Within harmonic transition-state theory on optB88-vdW//rev-vdW-DF2, the reaction Ni(CO)4* → Ni(CO)3* + CO* on Ni-terminated δ-Ni2Si(100) (axes b < a < c) (remark: the same calculation in rev-vdW-DF2 missed its lab check on barriers; it probably has a faster way to split; no saddle, as the path falls straight to the products) is found to have a log10(k_f/s⁻¹) at 200 °C of 9.9, a log10(k_f/s⁻¹) at 300 °C of 10.2, a log10(k_f/s⁻¹) at 400 °C of 10.5, a log10 of the site-normalized backward rate constant in s⁻¹ at unit coverages, 300 °C of -4.7 and a log10 of the probability of reaction per surface impingement from the gas at 300 °C of 0.0.

Within HSE06 on r2SCAN geometries, an O atom (bonded to 2 In and 1 Ga; to 3 In and 1 Ga without the defect; 2.64 Å from the defect) at interstitial H (charge +1; as a hydroxyl; nearest metals In at 2.6 Å, In at 2.6 Å, In at 2.6 Å, In at 2.8 Å and In at 3.2 Å) in amorphous In-Ga-O with In:Ga = 3:1 (remark: such values missed their lab check; a learned potential made the glass; includes a lasting rearrangement of the glass) is found to have a ¹⁷O C_Q of -3.92 MHz.

sodium-doped ZrO2 in the polar Pca2_1 phase, Na on 6.25% of cation sites with compensating V_O on 4.69% of O sites (stress-free, Zr30Na2O61 SQS supercell, one configuration) was studied in PBEsol (remark: not checked against measurements), where its orientationally averaged ε_∞ equals 5.27.

A Ga atom (neighbours O at 1.91, 1.92, 1.96 and 1.98 Å; H at 1.66 Å; nearest metal Zn at 2.84 Å; 1.66 Å from the defect) at interstitial H (charge -1; as H on metal; nearest metals Ga at 1.7 Å, Zn at 1.8 Å, Zn at 2.3 Å, Ga at 2.4 Å and Ga at 3.5 Å) in amorphous In-Ga-Zn-O (In:Ga:Zn = 1:1:2) was studied in HSE06 on r2SCAN geometries (remark: such values missed their lab check; a learned potential made the glass; usually not the lowest form at this charge), where its C_Q (e²qQ/h) of ⁷¹Ga equals 19.2 MHz and its asymmetry parameter η of the electric field gradient tensor equals 0.35.

The reaction H(g) → H(surface) on clean GaN(10-10) surface after uptake of 6.1 H atoms/nm² (surface area of 0.99 nm² per cell) was studied in r2SCAN+rVV10 (remark: not checked against measurements), where its mean differential reaction energy over the range from zero to this coverage equals -3.31 eV.

C diffusion along the coincidence interface of Ir(111) with TiN(001) (matched at 16:11 surface cells, rotated by 4.3°, TiN strained by 3.6% and 0.3%) was studied in RPBE (remark: the same calculation in r2SCAN missed its lab check; an idealized interface), where its activation energy for migration of interstitial C along [-101] equals 2.07 eV and its activation energy for migration of interstitial C along [1-21] equals 2.07 eV.

Within LAK with a full core hole on r2SCAN geometries, an O atom (neighbours Ga at 1.87 Å (which has 5 O), Ga at 1.97 Å (4 O), In at 2.03 Å (6 O); 3.56 Å from the defect) at an O vacancy (charge 0; the missing O was bonded to 4 Ga; nearest metals Ga at 1.9 Å, Ga at 1.9 Å, Ga at 2.4 Å, Ga at 2.8 Å and Ga at 3.1 Å) in amorphous In-Ga-O with In:Ga = 1:5 (spectrum broadened by 1 eV, photon energies calibrated using the experimental ZnO peak) (remark: not checked against measurements; a learned potential made the glass; includes a lasting rearrangement of the glass) is found to have an O K-edge absorption cross section at the 1st of 3 peaks of 0.90 Mb, a σ_abs at O K-edge peak 2 of 3 of 0.96 Mb and an O K-edge XANES intensity at the top of peak 3 of 3 (as a cross section) of 0.57 Mb.

An O vacancy holding one H (charge -1; with two electrons trapped on metals) in amorphous In-Ga-O with In:Ga = 2:1 was studied in r²SCAN (remark: not checked against measurements; a learned potential made the glass; without the cell's charged background, about 0.2 eV higher per unit of positive charge; with the core hole its sign may differ; most sites may ionize in a larger cell; some sites aren't minima in HSE06; some sites include a lasting rearrangement of the glass; most sites are probably less stable than at charge +1), where its defect-induced change in the average initial-state 1s binding energy of the same oxygen atoms within 4 Å of the defect (mean across 23 sites) equals -0.04 eV, its defect-induced change in the average initial-state 1s binding energy of the same oxygen atoms within 4 Å of the defect (minimum across 23 sites) equals -0.28 eV and its initial-state O 1s BE shift (avg. over O within 4 Å of the defect vs. same atoms without it, max. of 23 sites) equals 0.23 eV.

the reaction Ti(CH3CH(CH3)O)2* + H* → Ti(CH3CH(CH3)O)* + CH3CH(CH3)OH* on Si/Ti-terminated C54-TiSi2(131) (axes a < b < c) was studied in rev-vdW-DF2 (remark: this method missed its lab check; no saddle was found on the path), where its maximum energy along the proposed reaction path, relative to the separately adsorbed reactants equals 2.17 eV.

A defect pair of Sc incorporated on the Al sublattice and Li incorporated on the Al sublattice in w-AlN (charge 0, spin 1, about Cs symmetry, nucleus: Sc with 5 N at 2.02 to 2.88 Å, part of the defect, 4.42 Å from the atom with the most spin) was studied in PBEsol on HSE06 geometries, where its spin density integrated over the atom's Voronoi cell equals 0.018 electrons.

Br incorporated on the O sublattice in bixbyite In2O3 (spin magnetic moments of 1 and 0 μB in charge states +2 and +1, respectively) was studied in r²SCAN (remark: one charge would lose its carrier to a band; such values missed their lab check), where its effective phonon frequency ħΩ for charge state +2 in the +2/+1 configuration coordinate diagram equals 16 meV, its Franck–Condon energy E_FC in final charge state +1, from the ground-state geometry of initial charge state +2 equals 0.95 eV, its Huang–Rhys factor S for relaxation in charge state +1 from the geometry of charge state +2 equals 36, its effective phonon frequency ħΩ for charge state +1 in the +2/+1 configuration coordinate diagram equals 22 meV and its emission linewidth at 0 K for electron capture by the +2 charge state equals 0.44 eV.

A defect pair of O incorporated on the C sublattice and Al incorporated on the Si sublattice in 4H-SiC (P6_3mc, no. 186) (4H polytype, charge 0, spin 1/2, on the hexagonal site of C and the quasi-cubic site of Si, about C1 symmetry, nucleus: Al with 1 O at 1.94 Å and 3 C at 1.95 to 1.97 Å, part of the defect, 3.31 Å from the atom with the most spin) was studied in PBEsol on HSE06 geometries (remark: the isotropic part lacks core polarization), where its ²⁷Al isotropic hyperfine coupling constant equals 4.50 MHz and its ²⁷Al anisotropic hyperfine constant b (A∥ = a + 2b) equals 1.96 MHz.

An O atom (bonded to 2 Si at 1.65 to 1.66 Å with an angle of 142°; 3.0 Å from the defect's centre; 0.1 Å into the Si from the Si/SiO2 interface at the channel's upper face) at interstitial H (charge 0; spin moment 1 μB; 1.3 Å into the amorphous SiO2 from the Si/SiO2 interface at the channel's upper face) in a stack of ZrO2-on-SiO2 dielectric stack on the (001) surface of silicon was studied in PBEsol ΔSCF on HSE06 geometries (remark: atoms' shifts narrowly missed their lab check; one small model of the interface), where its initial-state component of the O 1s CLS vs. the same atom in the defect-free cell equals 0.02 eV and its final-state relaxation contribution to the O 1s BE shift vs. the same atom with no defect equals -0.04 eV.

α-quartz SiO2(10-10) with 7.6 vicinal silanols per nm², after adsorbing 6.1 HCl per nm² (surface area of 1.31 nm² per cell) was studied in rev-vdW-DF2//r2SCAN+rVV10, where its vacuum level shift relative to the unmodified surface, referenced to the electrostatic potential deep in the slab equals 0.69 eV.

An O atom (bonded to 2 Ga and 1 Zn; 2.96 Å from the defect) at an O vacancy (charge 0; the missing O was bonded to 1 In and 2 Zn; nearest metals Zn at 1.6 Å, In at 1.6 Å, Zn at 1.9 Å, Ga at 3.4 Å and Ga at 3.6 Å) in amorphous In-Ga-Zn-O (In:Ga:Zn = 1:2:1) was studied in HSE06 on r2SCAN geometries (remark: such values missed their lab check; a learned potential made the glass), where its ¹⁷O C_Q equals 5.86 MHz.

Within HSE06-D3(BJ) on r2SCAN+rVV10 geometries, a bilayer of boron phosphide on WSSe (S-W-Se from the bottom) sliding from AbA Bc to AbA Ca stacking (site order bottom to top, uppercase = anion, coherently strained layers) (remark: not checked against measurements; only one of the two stackings is stable, so it can't switch) is found to have a change in the electrostatic potential step (top vacuum minus bottom vacuum) of -2.0 mV and a switchable 2D polarization (half the absolute change in out-of-plane dipole moment per unit area) of 0.009 pC/m.

Ni on Mg's site in MgO (Fm-3m) (charge -1, spin 1/2, about D2h symmetry, nucleus: O with 5 Mg at 2.05 to 2.09 Å and 1 Ni at 2.15 Å, 2.15 Å from the atom with the most spin, mean of 2 alike) was studied in PBEsol on HSE06 geometries (remark: not a gapped ground state in this method), where its isotropic ¹⁷O hyperfine constant A_iso equals -27.3 MHz, its A_dip(¹⁷O) (A∥ = A_iso + 2A_dip) equals -5.48 MHz, its C_Q(¹⁷O) equals -1.28 MHz and its spin density integrated over the atom's Voronoi cell equals 0.028 electrons.

Within LAK on r2SCAN geometries, an O atom (bonded to 2 In and 2 Zn; to 2 In and 3 Zn without the defect; 3.14 Å from the defect) at an O vacancy (charge 0; the missing O was bonded to 2 In and 2 Zn; nearest metals Zn at 2.1 Å, Zn at 2.2 Å, In at 2.3 Å, In at 2.6 Å and Zn at 3.3 Å) in amorphous In-Zn-O with In:Zn = 1:2 (remark: such values missed their lab check; a learned potential made the glass; the sign means little, as η is near 1) is found to have a ¹⁷O C_Q of -2.64 MHz.

Ta incorporated on the Hf sublattice in HfO2 (Pca2_1, no. 29) (charge -2, spin 1/2, about C1 symmetry, nucleus: Ta with 6 O at 2.06 to 2.37 Å, part of the defect and with the most spin) was studied in r2SCAN on HSE06 geometries (remark: transition-metal guests' couplings missed their lab check; this charge is never the stable one; the electron may be partly the host's own; the orbital term is left out, and may be large; the isotropic part lacks core polarization; in a test radical the isotropic part was over 25% off the all-electron value), where its dipolar hyperfine coupling constant of ¹⁸¹Ta (T in A∥ = a_iso + 2T) equals 35.7 MHz.

gaseous MgCl(NHMe) (name: chloro(methylamido)magnesium) was studied in G0W0@ωB97X-D3(BJ)//ωB97X-D3(BJ) (remark: not checked against measurements), where its vertical ionization energy from occupied level 8 (counted from the HOMO, degenerate levels as one) equals 21.2 eV, its vertical ionization energy from occupied level 9 (counted from the HOMO, degenerate levels as one) equals 24.0 eV and its vertical ionization energy from occupied level 10 (counted from the HOMO, degenerate levels as one) equals 26.3 eV.

Within r2SCAN+rVV10//rev-vdW-DF2, the reaction CH4* → CH3* + H* on Si-terminated Mo3Si(110) precovered with 7.4 CH3 per nm² (in-plane cell area 1.35 nm²) (remark: the same calculation in rev-vdW-DF2 missed its lab check on clean surfaces' barriers; the layer has a lower arrangement that the search missed; the barrier may be too high, as the path starts above the reactants' lowest state; the layer rearranges into a higher form than its reference, and a lower one may exist) is found to have an activation barrier relative to the adsorbed reactant of 1.22 eV, an energy of the activated complex relative to the reactant in the gas phase of 1.09 eV and a transition-state destabilisation relative to the clean surface, both energies referenced to the gas (positive = less stable) of 0.14 eV.

Au incorporated on the Zr sublattice in monoclinic ZrO2 (charge -2, spin 1/2, about C1 symmetry, nucleus: Zr with 7 O at 2.00 to 2.28 Å, 3.67 Å from the atom with the most spin) was studied in HSE06 (remark: hardly checked against measurements for such a metal; the isotropic part is numerically unsure by about 3 MHz; the isotropic part lacks core polarization), where its A(⁹¹Zr) principal value (smallest in magnitude) equals -5.08 MHz, its A(⁹¹Zr) principal value (middle in magnitude) equals -6.05 MHz and its ⁹¹Zr principal hyperfine coupling constant of largest magnitude equals -8.24 MHz.

Within r2SCAN+rVV10 on rev-vdW-DF2 geometries, an ordered monolayer of the alkyne C20H38 (R-C≡CH → RCC* + ½ H2, R = octadecyl) on bare Ta(110) surface (grafting density 3.72 molecules/nm², 2 per simulation cell) (remark: not checked against measurements) is found to have a monolayer formation energy per molecule from the uncoated substrate and the vapor (negative values favorable) of -5.81 eV and a surface work function prior to functionalisation of 5.01 eV.

Within HSE06, interstitial O near the SiO2/4H-SiC interfaces on both polar faces (0.4 Å into the amorphous SiO2 from interface 2, the C face, (000-1), of 4H-SiC against SiO2, bonded to 1 C + 1 Si at charge +1, bonded to 3 Si at charge -2) (remark: one site in one model; this method missed its lab check) is found to have an isotropic C-13 hyperfine coupling of the atom with the largest spin density, charge state -1 of 90.6 MHz.